Computed values

Compound, Symmetry, Case, Theory, Remark, Energy of substitution [eV]
N1 Ta3 Zn2, "P4_132, cubic", "P atom occupying a N lattice site, 1 out of 4", r2SCAN+D3(BJ), -, 2.71
C4 Nb2 Ta1 V1, "P4/mmm, tetragonal", "Hf atom occupying a Nb lattice site, 1 out of 8", hybrid DFT (HSE06), doubtful: it includes the strain energy of another functional's geometry, -0.68
C1 Hf3 N2 Nb1, "I4mm, tetragonal", "Ti atom occupying a Hf lattice site (4-fold site), 1 out of 15", r2SCAN+SOC, doubtful: it includes the strain energy of another functional's geometry, -0.05
stannite Cu2ZnSiTe4, I-42m, "Sb substituting for Te, 1 in 16", PET-MAD-S 1.6 (machine-learned potential), -, 0.85
L12 Au3Cu, -, "Re atom occupying a Cu lattice site, 1 out of 8", DFT (PBEsol), -, 2.93
Bi1 Se6 Sn5, "C2/m, monoclinic", "Al atom occupying a Sn lattice site (site 3 of 3), 1 out of 20", hybrid DFT (HSE06), doubtful: it includes the strain energy of another functional's geometry, -0.44
pyrite IrO2, -, "F atom occupying an O lattice site, 1 out of 16", DFT-LDA, doubtful: it includes the strain energy of another functional's geometry, 0.55
Pd5 Ti4 Zn1, "P4/mmm, tetragonal", "Ni atom occupying a Pd lattice site (site 3 of 3), 1 out of 20", DFT (r2SCAN), "doubtful: the cells may be in different spin or electronic states, so their differences needn't come from the stated change", -0.22